Computed values

conversion of CH₃C(O)OOH and SiH₃(CH₃) to CH₃COOH and SiH₂(OH)(CH₃) in an aqueous medium, un-ionized molecules at 1 M in pure water, without explicit solvation by ωB97M-V/C-PCM//B3LYP-D4 (remark: checked against only a few measurements) → Gibbs energy of reaction at 25 °C -422.0 kJ/mol
hydroxylated m-HfO₂(001) at a bridging OH coverage of 7.6 nm⁻², O atom (in C5HF6O2; bonded to C; accepting 2 H bonds from O) of reacted hexafluoroacetylacetone (enol) (split into C5HF6O2 (on Hf) and H (on O)), adsorbate coverage of 0.95 per nm² by r2SCAN on r2SCAN+rVV10 geometries (remark: other products may be lower) → Bader charge of O (ground state) -1.19 e, Bader charge of O (with the core hole, counting its charge) -0.72 e, adsorbate's gain of Bader electrons with the core hole (which overstates the charge transfer) 0.13
Ti–Cl bond cleavage in TiCl* on Al-terminated Al₃Ti(110) precovered to 5.7 Al(CH₃) per nm², slab cell with a surface area of 1.4 nm² by harmonic transition-state theory on optB88-vdW//rev-vdW-DF2 (remark: the same calculation in rev-vdW-DF2 missed its lab check on clean surfaces' barriers; the layer rearranges into a lower form than its reference; an adsorbed state may be short-lived; the layer has a lower arrangement that the search missed; the search may have missed a lower arrangement of the layer; no saddle, and the path may rise further) → log10 of the backward rate constant in s⁻¹ (300 °C, per site at unit coverages) 7.0
interstitial O atom near the interface of a SiO₂ layer on Si(110), E_F at the VBM of Si, vs. O₂ molecules, 1.2 Å into the Si from interface 2, bonded to 2 Si (charge 0) and 2 Si (charge -2) by HISS (remark: one site in one model; its rebonding leaves an atom further out short of a bond; not checked against measurements) → formation energy (charge -2) 1.87 eV